* Ru2CO (space group I41/amd): SevenNet-0 (machine-learned potential) (remark: without LO-TO splitting) maximum zone-center phonon frequency (no LO-TO splitting) 450 cm^-1